Crystal, Space group, System, Functional, Mean atomic volume [Å³/atom]
rhombohedral Cd₂TiSnO₆, R3, "(0001) biaxial strain, ε = -1.6%", r2SCAN, 12.3
hexagonal Co₃Pd, P6̄m2, -, PBE, 12.2
tetragonal Hf₂TiO₆, I4/mmm, pressurized to 4 GPa, MACE-MPA-0 (machine-learned potential), 10.3
SiSn, P3m1, -, GFN1-xTB (tight binding), 27.4